Simulation summary

diamond cubic Si [Fd-3m], Br at a substitutional site (Br_Si), 1 × 10²⁰ cm⁻³ defects in the +2 charge state, 1 unpaired electron each, excluding scattering by free carriers by r²SCAN + T-matrix and Boltzmann transport (remark: this method missed its lab check on dopants that give free carriers; leaves out scattering by the defect's spin or reorientation; rough, as an atom is too loosely held to be harmonic) → mean defect scattering rate of 1 THz phonons 1.2 ns⁻¹, mean defect scattering rate of 1.5 THz phonons 100 ns⁻¹, mean defect scattering rate of 2 THz phonons 38 ns⁻¹, mean defect scattering rate of 3 THz phonons 130 ns⁻¹, mean defect scattering rate of 4 THz phonons 160 ns⁻¹, mean defect scattering rate of 6 THz phonons 100 ns⁻¹
alpha-Ga2O3, substitutional La on the Ga site (La_Ga), neutral charge state, relaxed off-site La, defect density 1e20 cm^-3 by r²SCAN + T-matrix and Boltzmann transport (remark: this method missed its lab check; the change in the bonds probably reaches beyond the atoms calculated) → mean defect scattering rate of 1.5 THz phonons 1.6 ns⁻¹, mean defect scattering rate of 2 THz phonons 7.5 ns⁻¹, mean defect scattering rate of 3 THz phonons 110 ns⁻¹, mean defect scattering rate of 4 THz phonons 110 ns⁻¹, mean defect scattering rate of 6 THz phonons 90 ns⁻¹, mean defect scattering rate of 8 THz phonons 150 ns⁻¹
rhombohedral zinc indium gallium oxide ZnInGaO4 [R3m], substitutional Pb on the Ga site (Pb_Ga), ordered model, q = +1, n_def = 1×10²⁰ cm⁻³, without phonon-carrier scattering by HSE06 (partly with r²SCAN force constants) + T-matrix and Boltzmann transport (remark: the same calculation in r2SCAN missed its lab check on dopants that give free carriers; the defect's scattering is probably a little low; the real, disordered material conducts heat much less well) → mean defect scattering rate of 0.5 THz phonons 0.029 ns⁻¹, mean defect scattering rate of 1 THz phonons 0.60 ns⁻¹, mean defect scattering rate of 1.5 THz phonons 5.3 ns⁻¹, mean defect scattering rate of 2 THz phonons 29 ns⁻¹, mean defect scattering rate of 3 THz phonons 55 ns⁻¹, mean defect scattering rate of 4 THz phonons 40 ns⁻¹
alpha-Al2O3 [R-3c], substitutional C on the Al site (C_Al), N_defect = 1e20 cm^-3, charge state -1, free-carrier scattering omitted by r²SCAN + T-matrix and Boltzmann transport (remark: this method missed its lab check on dopants that give free carriers; the defect's scattering is probably a little low) → mean defect scattering rate of 2 THz phonons 0.85 ns⁻¹, mean defect scattering rate of 3 THz phonons 4.5 ns⁻¹, mean defect scattering rate of 4 THz phonons 17 ns⁻¹, mean defect scattering rate of 6 THz phonons 170 ns⁻¹, mean defect scattering rate of 8 THz phonons 170 ns⁻¹, mean defect scattering rate of 12 THz phonons 190 ns⁻¹
cubic zinc telluride ZnTe [F-43m], substitutional P on the Te site (P_Te), N_defect = 1e20 cm^-3, charge state -1, free-carrier scattering omitted by r²SCAN + T-matrix and Boltzmann transport (remark: this method missed its lab check on dopants that give free carriers; the defect's scattering is probably a little low) → mean defect scattering rate of 0.5 THz phonons 0.068 ns⁻¹, mean defect scattering rate of 1 THz phonons 1.5 ns⁻¹, mean defect scattering rate of 1.5 THz phonons 13 ns⁻¹, mean defect scattering rate of 2 THz phonons 51 ns⁻¹
Ge-I, Na at a substitutional site (Na_Ge), charge state -3, off-site Na (interstitial–vacancy-like), free-carrier scattering neglected, defect concentration 1×10²⁰ cm⁻³ by PBEsol (partly with r²SCAN force constants) + T-matrix and Boltzmann transport (remark: the same calculation in r2SCAN missed its lab check on dopants that give free carriers; from a small supercell, whose images affect the defect strongly; the host's gap nearly or wholly closes in this functional; rough, as an atom is too loosely held to be harmonic; sensitive to a small gap between the defect's levels) → mean defect scattering rate of 0.5 THz phonons 0.41 ns⁻¹, mean defect scattering rate of 1 THz phonons 11 ns⁻¹, mean defect scattering rate of 1.5 THz phonons 190 ns⁻¹, mean defect scattering rate of 2 THz phonons 110 ns⁻¹, mean defect scattering rate of 3 THz phonons 93 ns⁻¹, mean defect scattering rate of 4 THz phonons 100 ns⁻¹